10H-PbI2 [P3m1] was studied in r2SCAN+rVV10 (remark: doubtful: it includes the strain energy of another functional's geometry), where its ΔH_f equals -1.00 eV atom⁻¹. In experiments on PbI2 (trigonal, P-3m1), the formation enthalpy is -175.5 kJ/mol, or -0.6063 eV/atom (298 K). HfZrSe2Te2 [P3m1] was studied in PBE+D3(BJ), where its density of states within about 0.4 eV of the Fermi energy equals 0.238 states/eV per atom. Al substituting for Si (site 2 of 4) in GeSi2C2Sn [P3m1] (on 1 of 12 sublattice sites) was studied in DFT (PBE), where its density of states within about 0.4 eV of the Fermi energy equals 0.133 states/eV per atom. Cs2PbSnBrCl5 [I4mm] was studied in PET-MAD-S 1.6 (machine-learned potential), where its ω_max(Γ) of the simulation cell equals 251.2 1/cm. Within AM05, the (11-20) surface of Cd2Hg2SeTe3 [P3m1] (4.5 Å film) is found to have an electron affinity of 3.23 eV. the (010) TaMo surface [Cmmm] (11.7 Å thick film) was studied in EAM (force field), where its surface energy per unit area equals 2.15 J m⁻². Si substituting for Ge (site 7 of 7) in SnGe7 [Cm] (on 1 of 28 sublattice sites) was studied in DFT (PBEsol), where its unit-cell edge length a equals 15.15 Å, its b equals 4.083 Å, its cell length c equals 7.085 Å, its average bond length at the dopant site (4 nearest neighbors) equals 2.445 Å and its relative change in volume per atom equals -0.492 %. the (11-20) AlBN2 surface [P3m1] (5.7 Å thick film) was studied in LAK (remark: doubtful: it includes the strain energy of another functional's geometry), where its surface energy per unit area equals 0.61 J m⁻².